DFT results

formula & space group & system & theory & remark & 600 K Seebeck coefficient when doped to 1e+18 carriers per cubic centimeter [μV K⁻¹] & 600 K Seebeck coefficient when doped to 1e+19 carriers per cubic centimeter [μV K⁻¹] & 600 K Seebeck coefficient when doped to 1e+20 carriers per cubic centimeter [μV K⁻¹] & 600 K Seebeck coefficient when doped to 1e+21 carriers per cubic centimeter [μV K⁻¹] \\
\hline
monoclinic BaMo$_{2}$TeO$_{9}$ & P2$_{1}$ & valence-band holes & r2SCAN+SOC & The holes are so heavy that they may hop rather than move in bands, which the calculation assumes & 775 & 577 & 378 & 180 \\
Sr2CaMoO6 & Pmmn & holes & HSE06+SOC & - & 744 & 546 & 350 & 171 \\